First-principles data

r2SCAN+rVV10 run on TaI2Br5 (space group I4mm, No. 107) finished: I local moment = 0.19 Bohr magnetons
r2SCAN run on potassium cobalt cadmium hydride (KCoCdH6) (space group P312, No. 149) finished: E(VB) − E(VB−1) = 0.00 eV
r2SCAN run on indium titanium selenide (InTiSe2) (space group P-6m2, No. 187) finished: magnetization = 0.067 T, P(EF) = 66 %
r2SCAN run on intermetallic MgGa6Al5 (space group C2/m, No. 12) finished: Ga 4s PDOS per atom integrated over occupied states = 1.2, Ga 4s-band center vs. EF (occupied states) = -5.59 eV, Ga 4p PDOS per atom integrated over occupied states = 2.0, Ga 4p-band center vs. EF (occupied states) = -4.37 eV, Al 3p PDOS per atom integrated over occupied states = 2.0, Al 3p-band center vs. EF (occupied states) = -4.61 eV
r2SCAN+U+rVV10 run on potassium cadmium vanadium chloride (KCdVCl6) (space group Cc, No. 9) finished: Weiss constant θ = -3.1 K
r2SCAN run on intermetallic YIrZn11 (space group C2/m, No. 12) finished: ε2 at 3 eV excluding the intraband (Drude) term = 16, ε2 at 5 eV excluding the intraband (Drude) term = 6.8
r2SCAN run on L12 Sc3In finished: ratio of absorption cross-section to particle volume for a small sphere suspended in water at wavelengths of 400 to 700 nm = 24 μm²/μm³, ratio of absorption cross-section to particle volume for a small sphere suspended in water at wavelengths of 700 to 1350 nm = 5.5 μm²/μm³
HSE06 run on C2H6Cd3I6N2O2 (space group Pnnm, No. 58) finished: calculated Eg = 3.35 eV
r2SCAN run on intermetallic Au5Zn (space group C2/m, No. 12) finished: D(EF) with spin-orbit interaction = 0.28 per eV per atom
r2SCAN run on intermetallic Sr2Ag3In (space group Cm, No. 8) finished: Ag 4d PDOS per atom integrated over occupied states = 9.9, Ag 4d-band center vs. EF (occupied states) = -4.86 eV, In 5s PDOS per atom integrated over occupied states = 1.6, In 5s-band center vs. EF (occupied states) = -5.47 eV, In 5p PDOS per atom integrated over occupied states = 3.0, In 5p-band center vs. EF (occupied states) = -1.71 eV
r2SCAN run on intermetallic Hf2V3Ir (space group R-3m, No. 166) finished: mean Bader atomic volume of hafnium = 14.9 Å³, mean Bader atomic volume of vanadium = 13.9 Å³, mean Bader atomic volume of iridium = 25.4 Å³
r2SCAN run on lithium dysprosium scandium selenide (Li4DySc3Se8) (space group R-3m, No. 166) finished: E(VB) − E(VB−1) = 0.00 eV
HSE06 run on silver chromium fluoride (AgCrF6) (space group P-1, No. 2) finished: calculated smallest valence-to-conduction band separation at the same k-point = 2.57 eV
r2SCAN run on intermetallic TiVW14 (space group Cmmm, No. 65) finished: D(EF) with spin-orbit interaction = 0.34 per eV per atom, cohesion energy calculated with SO coupling = 7.27 eV/atom
r2SCAN run on Na4Y3ScO8 (space group R-3m) finished: effective mass of conduction electrons within the a–b plane = 0.90 mₑ, electron effective mass me* along the c direction = 1.8 mₑ
HSE06 run on lanthanum gold oxide (LaAuO3) (space group P21/m, No. 11) finished: calculated smallest valence-to-conduction band separation at the same k-point = 3.49 eV, calculated band gap with SOC = 3.36 eV, calculated minimum direct band gap with spin-orbit coupling = 3.52 eV
r2SCAN+rVV10 shifted to the HSE06 gap run on C14H11BrO2S (space group P21, No. 4) finished: refractive index at 589 nm for light polarized at 6° to a = 1.73, refractive index along the b axis at 589 nm = 1.99, index of refraction at 589 nm almost perpendicular to the ab-plane = 2.70
r2SCAN + spin-orbit coupling run on Ba6Si2O (space group P21/c, No. 14) finished: valence-band spin splitting Δv = 0.00 meV, spin-splitting coefficient αVB = 0.00 eV Å, conduction-band spin splitting Δc = 0.00 meV, conduction-band spin-splitting coefficient α = 0.00 eV Å
r2SCAN+U+rVV10 run on potassium manganese tin chloride (K4Mn3SnCl12) (space group Im-3m, No. 229) finished: Néel transition temperature = 61 K, mean-field ordering temperature = 95 K, Weiss constant θ = -93 K, bandwidth of the spin-wave dispersion = 9.8 meV, largest spin-wave velocity = 4.4 km/s
r2SCAN run on intermetallic Ti4CoBi2 (space group I4/mcm, No. 140) finished: size of the spin moment per titanium atom with spin-orbit interaction included = 0.42 Bohr magnetons
HSE06 run on sodium thallium copper fluoride (NaTlCu2F8) (space group I422, No. 97) finished: calculated Eg = 4.31 eV
r2SCAN+rVV10 run on C12H17Cl2NO4 (space group P-1, No. 2) finished: C 2p PDOS per atom integrated over occupied states = 2.7, occupied C 2p band center relative to the valence band maximum = -5.53 eV, H 1s PDOS per atom integrated over occupied states = 0.7, occupied H 1s band center relative to the valence band maximum = -5.70 eV, O 2p PDOS per atom integrated over occupied states = 4.6, occupied O 2p band center relative to the valence band maximum = -4.25 eV
r2SCAN run on intermetallic CuAgAu3 (space group C2/m, No. 12) finished: smallest gold–gold separation d_min = 2.72 angstrom, dNN(Cu–Au) = 2.72 angstrom, dNN(Ag–Au) = 2.81 angstrom
r2SCAN run on intermetallic CaAg6Al6 (space group Immm, No. 71) finished: R at λ = 450 nm = 67 %, R at λ = 550 nm = 67 %, R at λ = 633 nm = 68 %, R at λ = 650 nm = 69 %